{"formula": "Bi2S3O12", "sg": "C2/c", "case": "Se substituting for S (site 1 of 2), 1 in 6", "xc": "SevenNet-0 (machine-learned potential)", "ΔE_sub [eV]": 3.1}
{"formula": "Y-Ni-Sn compound Y12Ni6Sn", "sg": "Im-3", "case": "point defect V_{Y}[0], 38-atom simulation cell, with respect to the elemental phases", "xc": "PET-OMat-S (machine-learned potential)", "defect formation enthalpy ΔHf [eV]": 2.2}
{"formula": "Zn-Al compound Zn3Al", "sg": "P4/mmm", "case": "point defect V_{Al}[0], 32-site supercell, μ_Al at the Al-rich limit", "xc": "HSE06", "remark": "doubtful: it includes the strain energy of another functional's geometry", "defect formation enthalpy ΔHf [eV]": 0.2}
{"formula": "Sc-Ir-Pd-Zn compound Sc4Ir2PdZn", "sg": "R-3m", "case": "point defect Ga_{Zn}, 1/4 substitution", "xc": "HSE06", "N(E) within ~0.4 eV of EF [states/eV per atom]": 0.411}
{"formula": "BaSrSe2O8", "sg": "R-3", "case": "N substituting for O (4-fold site), 3.12% N", "xc": "r2SCAN", "net μ_spin per cell [Bohr magnetons]": 1, "maximum site-projected spin moment [Bohr magnetons]": 0.624}
{"formula": "Fe-Co-Pt-Ni compound Fe4Co2PtNi", "sg": "P4/mmm", "case": "point defect H_{i}[0], 32-atom supercell", "xc": "PBEsol", "maximum host-atom displacement [Å]": 0.058}
{"formula": "TaMoSe4 (tantalum molybdenum selenide)", "sg": "Pm", "xc": "optB86b-vdW", "remark": "doubtful: it includes the strain energy of another functional's geometry", "E_form [eV per atom]": -0.7}
{"formula": "AcHO2", "sg": "P21/m", "xc": "MACE-MPA-0 (machine-learned potential)", "E_form [eV per atom]": -2.7}
{"formula": "ScTiIrNi", "sg": "F-43m", "case": "(110) surface, 8.8 Å film", "xc": "rMS-RPBEl", "N(E) within ~0.2 eV of EF [states/eV per atom]": 0.757}
{"formula": "In5SnSb3Te", "sg": "P1", "case": "Ge substituting for In (site 5 of 5), 1 in 15", "xc": "HSE06", "computed largest energy gap near the Fermi level [eV]": 0.215, "computed energy gap between occupied and unoccupied states [eV]": 0.000}
{"formula": "Ag6Cu5Al", "sg": "Amm2", "case": "neutral Ag vacancy (next to 6 Ag and 6 Cu), 36-atom cell", "xc": "r2SCAN", "N(E) within ~0.4 eV of EF [states/eV per atom]": 0.300}
{"formula": "Mg-V-Rh compound Mg3VRh4", "sg": "P4/mmm", "xc": "PET-OMat-S (machine-learned potential)", "elastic stiffness constant C44 [GPa]": 69.89, "polycrystalline Poisson's ratio ν (Hill average)": 0.304, "isotropic aggregate VP [km s⁻¹]": 5.183, "polycrystalline shear wave velocity [km s⁻¹]": 2.748, "elastic Debye temperature θD [K]": 372.0}